DFT results

the Zr-Sc-Rh compound ZrScRh₁₀ (C2/m, monoclinic) was studied in GGA-PBEsol, where its longitudinal speed of sound in a polycrystal equals 6.034 km/s, its transverse speed of sound in a polycrystal equals 3.340 km/s and its elastic Debye temperature equals 455.8 K.
InAlPSb (P2221) was studied in HSEsol, where its longitudinal speed of sound in a polycrystal equals 4.911 km/s, its transverse speed of sound in a polycrystal equals 2.709 km/s and its elastic Debye temperature equals 301.3 K.
the La-Y-In-Cd compound LaYInCd (F-43m, cubic) was studied in MACE-MPA-0 (machine-learned potential), where its longitudinal speed of sound in a polycrystal equals 3.478 km/s, its transverse speed of sound in a polycrystal equals 1.809 km/s and its elastic Debye temperature equals 196.9 K.
Within PET-OMAD-S (machine-learned potential), the Ir-Rh-Cd-Ga compound IrRhCdGa (F-43m, cubic) is found to have a longitudinal speed of sound in a polycrystal of 4.557 km/s, a transverse speed of sound in a polycrystal of 2.134 km/s and an elastic Debye temperature of 291.1 K.